Computed values

formula	system	functional	remark	result
amorphous form of Ga2O3	Ga atom (neighbours O at 1.86, 1.89, 1.93, 2.00 and 2.01 Å; nearest metal Ga at 2.76 Å; 3.6 Å from the defect) at an O vacancy (charge +2; the missing O was bonded to 3 Ga; nearest metals Ga at 1.6 Å, Ga at 2.0 Å, Ga at 2.1 Å, Ga at 3.6 Å and Ga at 3.6 Å)	r2SCAN meta-GGA	such values missed their lab check; a learned potential made the glass; includes a lasting rearrangement of the glass	⁷¹Ga quadrupolar coupling constant C_Q 10.2 MHz; EFG tensor asymmetry 0.45
amorphous GaZnO_x (Ga/Zn = 5/1)	Ga atom (bonded to 4 O; 3.20 Å from the defect) at interstitial H (charge -1; as a hydroxyl; nearest metals Ga at 2.4 Å, Ga at 2.5 Å, Ga at 2.6 Å, Ga at 3.1 Å and Ga at 3.2 Å)	HSE06 on r2SCAN geometries	such values missed their lab check; a learned potential made the glass; metals trap two of the electrons; includes a lasting rearrangement of the glass	⁷¹Ga quadrupolar coupling constant C_Q -23.8 MHz
amorphous phase of In-Ga-Zn-O with 10:1:1 cation stoichiometry	Ga atom (bonded to 4 O; to 5 O without the defect; 3.51 Å from the defect) at interstitial H (charge -1; as a hydroxyl; nearest metals Zn at 2.5 Å, In at 2.6 Å, In at 2.8 Å, In at 2.9 Å and In at 3.3 Å)	LAK on r2SCAN geometries	such values missed their lab check; a learned potential made the glass; it may ionize in a larger cell; metals trap two of the electrons, and in HSE06 such forms are almost never as stable as charge +1	⁷¹Ga quadrupolar coupling constant C_Q -16.8 MHz
amorphous InGaO_x (In/Ga = 1/1)	Ga atom (bonded to 4 O; 3.06 Å from the defect) at interstitial H (charge -1; as a hydroxyl; nearest metals Ga at 2.6 Å, In at 2.7 Å, In at 2.9 Å, In at 2.9 Å and Ga at 2.9 Å)	HSE06 on r2SCAN geometries	such values missed their lab check; a learned potential made the glass; metals trap two of the electrons, and in HSE06 such forms are almost never as stable as charge +1	⁷¹Ga quadrupolar coupling constant C_Q -32.8 MHz
amorphous In-Ga oxide (In:Ga = 1:2)	Ga atom (bonded to 4 O; 2.09 Å from the defect) at an O vacancy (charge +2; the missing O was bonded to 3 Ga; nearest metals Ga at 2.1 Å, Ga at 2.4 Å, Ga at 2.5 Å, In at 3.2 Å and Ga at 3.3 Å)	HSE06 on r2SCAN geometries	such values missed their lab check; a learned potential made the glass	⁷¹Ga quadrupolar coupling constant C_Q 34.7 MHz
amorphous InGaO_x (In/Ga = 1/5)	Ga atom (bonded to 4 O at 1.82 to 1.90 Å) (the higher in coupling of 2 such), defect-free, quenched sample 7	r2SCAN meta-GGA	such values missed their lab check; a learned potential made the glass	⁷¹Ga quadrupolar coupling constant C_Q 22.9 MHz; EFG tensor asymmetry 0.21
amorphous phase of In-Ga-Zn-O with 4:1:1 cation stoichiometry	Ga atom (bonded to 4 O at 1.82 to 1.87 Å) (the 3rd highest in coupling of 3 such), defect-free, quenched sample 5	r2SCAN meta-GGA	such values missed their lab check; a learned potential made the glass	⁷¹Ga quadrupolar coupling constant C_Q -14.8 MHz; EFG tensor asymmetry 0.66
amorphous In-Ga-Zn oxide (In:Ga:Zn = 1:1:4)	Ga atom (bonded to 4 O; 3.28 Å from the defect) at an O vacancy holding two H (charge +2; as one H on metal and a hydroxyl; the missing O was bonded to 1 In, 1 Ga and 2 Zn; nearest metals Ga at 1.9 Å, Zn at 2.0 Å, In at 2.6 Å, Ga at 3.3 Å and Zn at 3.5 Å)	LAK on r2SCAN geometries	such values missed their lab check; a learned potential made the glass; the structure isn't a minimum in HSE06	⁷¹Ga quadrupolar coupling constant C_Q -10.0 MHz
amorphous GaZnO_x (Ga/Zn = 2/1)	Ga atom (bonded to 5 O; 3.88 Å from the defect) at an O vacancy holding one H (charge +1; as H on metal; the missing O was bonded to 2 Ga and 1 Zn; nearest metals Ga at 1.7 Å, Zn at 1.8 Å, Ga at 3.0 Å, Zn at 3.3 Å and Ga at 3.5 Å)	HSE06 on r2SCAN geometries	such values missed their lab check; a learned potential made the glass	⁷¹Ga quadrupolar coupling constant C_Q -8.7 MHz
amorphous In-Ga-Zn oxide (In:Ga:Zn = 1:3:6)	Ga atom (bonded to 4 O; 3.33 Å from the defect) at interstitial H (charge -1; as H on metal; nearest metals Zn at 1.6 Å, Zn at 1.7 Å, Zn at 2.8 Å, Zn at 2.8 Å and Ga at 2.9 Å)	r2SCAN meta-GGA	such values missed their lab check; a learned potential made the glass; usually not the lowest form at this charge; includes a lasting rearrangement of the glass	⁷¹Ga quadrupolar coupling constant C_Q 18.6 MHz; EFG tensor asymmetry 0.48
amorphous phase of In-Ga-Zn-O with 2:1:3 cation stoichiometry	Ga atom (bonded to 4 O at 1.81 to 1.85 Å), defect-free, quenched sample 4	HSE06 on r2SCAN geometries	such values missed their lab check; a learned potential made the glass	⁷¹Ga quadrupolar coupling constant C_Q 14.1 MHz
amorphous phase of In-Ga-Zn-O with 1:3:2 cation stoichiometry	Ga atom (bonded to 4 O; 3.24 Å from the defect) at an O vacancy with one H 3.9 Å away (charge -1; as H on metal; the missing O was bonded to 2 Ga and 1 Zn; the metals nearest to the vacant site are Zn at 1.2 Å, Ga at 1.8 Å, Ga at 2.2 Å, Zn at 3.1 Å and Zn at 3.6 Å)	LAK on r2SCAN geometries	such values missed their lab check; a learned potential made the glass; metals trap two of the electrons, and in HSE06 such forms are almost never as stable as charge +1; includes a lasting rearrangement of the glass	⁷¹Ga quadrupolar coupling constant C_Q -18.2 MHz
amorphous phase of In-Ga-Zn-O with 2:3:1 cation stoichiometry	Ga atom (bonded to 4 O; 3.97 Å from the defect) at interstitial H (charge -1; as H on metal; nearest metals Zn at 1.6 Å, Zn at 1.8 Å, In at 2.6 Å, Ga at 3.1 Å and Ga at 3.4 Å)	r2SCAN meta-GGA	such values missed their lab check; a learned potential made the glass; usually not the lowest form at this charge; includes a lasting rearrangement of the glass	⁷¹Ga quadrupolar coupling constant C_Q 13.8 MHz; EFG tensor asymmetry 0.83
amorphous phase of In-Ga-Zn-O with 1:4:1 cation stoichiometry	Ga atom (bonded to 5 O at 1.87 to 2.10 Å), defect-free, quenched sample 5	HSE06 on r2SCAN geometries	such values missed their lab check; a learned potential made the glass	⁷¹Ga quadrupolar coupling constant C_Q 16.1 MHz
amorphous GaZnO_x (Ga/Zn = 1/1)	Ga atom (neighbours O at 1.84, 1.84 and 1.86 Å; H at 1.61 Å; nearest metal Zn at 2.85 Å; 1.52 Å from the defect) at an O vacancy holding one H (charge +1; as H on metal; the missing O was bonded to 2 Ga and 1 Zn; nearest metals Ga at 1.5 Å, Ga at 2.1 Å, Zn at 2.3 Å, Ga at 3.3 Å and Ga at 3.4 Å)	LAK on r2SCAN geometries	such values missed their lab check; a learned potential made the glass	⁷¹Ga quadrupolar coupling constant C_Q -11.5 MHz; EFG tensor asymmetry 0.61
amorphous phase of In-Ga-Zn-O with 2:1:2 cation stoichiometry	Ga atom (bonded to 3 O and 1 H; to 4 O without the defect; 1.54 Å from the defect) at an O vacancy holding one H (charge -1; as H on metal; the missing O was bonded to 1 In, 1 Ga and 1 Zn; nearest metals Ga at 1.5 Å, Zn at 1.9 Å, In at 2.0 Å, Zn at 3.4 Å and Zn at 3.7 Å)	r2SCAN meta-GGA	such values missed their lab check; a learned potential made the glass; it may ionize in a larger cell; metals trap two of the electrons, and in HSE06 such forms are almost never as stable as charge +1	⁷¹Ga quadrupolar coupling constant C_Q -10.9 MHz; EFG tensor asymmetry 0.12
amorphous GaZnO_x (Ga/Zn = 1/2)	Ga atom (bonded to 4 O; 3.35 Å from the defect) at an O vacancy holding one H (charge -1; as H on metal; the missing O was bonded to 1 Ga and 3 Zn; nearest metals Ga at 1.7 Å, Zn at 1.9 Å, Zn at 2.1 Å, Zn at 2.3 Å and Ga at 3.5 Å)	HSE06 on r2SCAN geometries	such values missed their lab check; a learned potential made the glass; metals trap two of the electrons, and in HSE06 such forms are almost never as stable as charge +1	⁷¹Ga quadrupolar coupling constant C_Q 11.4 MHz
amorphous phase of In-Ga-Zn-O with 5:1:3 cation stoichiometry	Ga atom (bonded to 4 O at 1.86 to 1.89 Å), defect-free, quenched sample 6	r2SCAN meta-GGA	such values missed their lab check; a learned potential made the glass	⁷¹Ga quadrupolar coupling constant C_Q -8.9 MHz; EFG tensor asymmetry 0.34
amorphous phase of In-Ga-Zn-O with 5:1:6 cation stoichiometry	Ga atom (bonded to 4 O at 1.85 to 1.90 Å), defect-free, quenched sample 5	r2SCAN meta-GGA	such values missed their lab check; a learned potential made the glass; the sign means little, as η is near 1	⁷¹Ga quadrupolar coupling constant C_Q 25.2 MHz; EFG tensor asymmetry 0.96
amorphous In-Ga-Zn oxide (In:Ga:Zn = 1:2:1)	Ga atom (bonded to 4 O at 1.81 to 1.92 Å), defect-free, quenched sample 7	HSE06 on r2SCAN geometries	such values missed their lab check; a learned potential made the glass; the sign means little, as η is near 1	⁷¹Ga quadrupolar coupling constant C_Q -18.0 MHz
amorphous phase of In-Ga-Zn-O with 3:2:1 cation stoichiometry	Ga atom (neighbours O at 1.88, 1.89, 1.90, 2.04 and 2.09 Å; nearest metal In at 3.13 Å; 2.39 Å from the defect) at interstitial H (charge +1; as a hydroxyl; nearest metals Zn at 2.3 Å, Ga at 2.4 Å, In at 2.6 Å, Ga at 3.0 Å and In at 3.0 Å)	HSE06 on r2SCAN geometries	such values missed their lab check; a learned potential made the glass	⁷¹Ga quadrupolar coupling constant C_Q 18.5 MHz; EFG tensor asymmetry 0.63
InGaZnO4 in a low-density amorphous state at 5.24 g/cm³	Ga atom (bonded to 4 O; 2.53 Å from the defect) at an O vacancy (charge +2; the missing O was bonded to 1 In, 1 Ga and 1 Zn; nearest metals Zn at 1.8 Å, In at 2.3 Å, Ga at 2.5 Å, Ga at 3.5 Å and In at 4.0 Å)	r2SCAN meta-GGA	such values missed their lab check; a learned potential made the glass; includes a lasting rearrangement of the glass	⁷¹Ga quadrupolar coupling constant C_Q -18.6 MHz; EFG tensor asymmetry 0.72
amorphous phase of In-Ga-Zn-O with 2:1:1 cation stoichiometry	Ga atom (bonded to 5 O at 1.82 to 2.31 Å), defect-free, quenched sample 8	HSE06 on r2SCAN geometries	such values missed their lab check; a learned potential made the glass	⁷¹Ga quadrupolar coupling constant C_Q -22.5 MHz
amorphous InGaO_x (In/Ga = 2/1)	Ga atom (bonded to 6 O at 1.93 to 2.30 Å), defect-free, quenched sample 8	HSE06 on r2SCAN geometries	such values missed their lab check; a learned potential made the glass	⁷¹Ga quadrupolar coupling constant C_Q 21.3 MHz
amorphous InGaO_x (In/Ga = 3/1)	Ga atom (bonded to 5 O at 1.86 to 2.00 Å), defect-free, quenched sample 6	HSE06 on r2SCAN geometries	such values missed their lab check; a learned potential made the glass; the sign means little, as η is near 1	⁷¹Ga quadrupolar coupling constant C_Q 21.9 MHz